DFT results

At the r2SCAN level, manganese(II) selenide (P-43m, No. 215) shows a net magnetic moment μ of 2.50 μB/atom.
At the r²SCAN+U level, NiO3V (C2, No. 5) shows a magnetization of 0.71 T and an energy change from FM to the most stable non-FM ordering of 1 meV per magnetic atom.